Calculated properties

Calculations on Mn$_{5}$Ni$_{2}$O$_{12}$ (#2) with DFT (PBE) yield a mass per unit volume of 5.07 g/cm^3 and an energy above the convex hull of competing phases of 25 meV/atom.

With r2SCAN meta-GGA, we obtain for Br$_{4}$PbRa (#166) a calculated direct gap E$_{g}$^dir of 4.06 eV.

With DFT (PBE), we obtain for Dy$_{2}$MgPd$_{2}$ (#127) a formation energy from the elements of -0.78 eV per atom.

Calculations on B$_{2}$HfIr$_{2}$ (#9) with r2SCAN meta-GGA yield a formation energy from the elements of -0.76 eV per atom.

With r2SCAN+rVV10, we obtain for Cs$_{10}$Fe$_{2}$O$_{3}$Te$_{5}$ (#164) a formation energy from the elements of -1.34 eV per atom.

Calculations on AsNi$_{3}$Sc$_{2}$ (#194) with r2SCAN meta-GGA yield an atomic volume of 14.0 A^3/atom.

Calculations on AcO$_{3}$Ru (#221) (double counting: following, kelvin: 600) with PBEsol+DMFT at 600 K, paramagnetic yield a paramagnetic DMFT band gap of 0.0 eV, a m*/m$_{band}$ (DMFT) of 1.7, an electronic specific heat coefficient γ per formula unit from dynamical mean-field theory of 13.2 mJ/(mol K²), a largest long-time local moment (z component, paramagnetic DMFT) of 0.4 μB and a largest DMFT instantaneous on-site magnetic moment (z component) of 1.34 μB.

With r2SCAN meta-GGA, we obtain for Ba$_{4}$MgO$_{5}$ (#36) a calculated VBM–CBM gap of 3.06 eV.